monoclinic HfVSe<sub>4</sub> (Pc, no. 7), +1.5% (001) biaxial strain by LDA => magnetic moment 0.17 μB/atom
monoclinic Si<sub>2</sub>CGe (Cm, no. 8), -3.6% (010) biaxial strain by GFN1-xTB (tight binding) => density of states within about 0.2 eV of the Fermi level 0.040 states/eV per atom, energy relative to the unstrained cell 36.64 meV/atom, mean in-plane stress, positive in tension -10.31 GPa
trigonal Si<sub>6</sub>GeC<sub>5</sub> (P31m, no. 157), -3% strain applied along the [11-20] axis by r2SCAN => electron effective mass 0.31 m_e
Sr2ZrTiO6 (Amm2) by PBE (remark: doubtful) => hole mass (harmonic mean over directions) 1.431 m_e